| compound | space group | functional | AFQMC cohesive energy density [eV/Å³] |
|---|---|---|---|
| MgCN2 | R-3m | derived from r2SCAN and from AFQMC on cohesion (with the RPA's size correction) | 0.498 |
| magnesite (magnesium carbonate) | - | derived from r2SCAN and from AFQMC on cohesion (with the RPA's size correction) | 0.616 |
| 3R-cuprous aluminate | - | derived from r2SCAN and from AFQMC on cohesion (with the RPA's size correction) | 0.559 |
| beryllium carbide (Be<sub>2</sub>C) | Fm-3m | derived from r2SCAN and from AFQMC on cohesion (with the RPA's size correction) | 0.771 |
| Be<sub>4</sub>SiN<sub>4</sub> | Pmm2 | derived from r2SCAN and from AFQMC on cohesion (with the RPA's size correction) | 0.743 |
| BeBCN<sub>3</sub> | P2<sub>1</sub>/m | derived from r2SCAN and from AFQMC on cohesion (with the RPA's size correction) | 0.656 |